Calculated properties

## K$_{6}$Si$_{2}$O$_{7}$ (P2$_{1}$/c), (100) plane strained biaxially by +3%
r2SCAN meta-GGA results
a: 6.413 angstrom
b: 9.135 angstrom
unit-cell edge length c: 11.21 angstrom
mass per unit volume: 2.534 g/cm3
mean nearest-neighbour distance: 2.055 angstrom
shortest O–neighbor distance in the first coordination shell: 1.633 angstrom

## 4H-Ag (P6$_{3}$/mmc), +1.5% shear deformation between [0001] and [11-20]
PBE+D3(BJ) results
average Fermi velocity: 13.43 10⁵ m/s

## pyrite-type ZnSe$_{2}$ (Pa-3), -2% uniaxial deformation along [110]
PET-OMat-S (machine-learned potential) results
average volume per atom: 21 Å³/atom

## NaMgLaMoO$_{6}$ (F-43m)
DFT (PBE) results
mass per unit volume: 5.149 g/cm3
mean nearest-neighbour distance: 2.099 angstrom
a: 7.872 angstrom
⟨d⟩ from the Na site to its 12 NNs: 2.784 angstrom